Calculated properties

Mo(110)-(2×1) with 0.5 ML of O in threefold hollow sites, surface Mo atom (bonded to O and 10 Mo, and to N of the adsorbate; 1.0 Å below the adsorbate-free surface's top heavy atom) beside reacted Hf(NEt2)4 (split into C12H30HfN3 (on O) and C4H10N (on Mo)), 0.55 nm⁻² coverage by r2SCAN ΔSCF on r2SCAN+rVV10 geometries (remark: its lab check passed, but had no case like this; other products may be lower) => Mo 3d5/2 binding energy (referenced to the Fermi level, calibrated to one measured line) 228.16 eV, Mo 3d5/2 binding energy shift relative to the substrate peak 0.27 eV, initial-state term of ΔE_B(Mo 3d5/2) relative to the substrate line 0.36 eV, Mo 3d5/2 XPS shift due to final-state effects, measured from the substrate's own peak -0.09 eV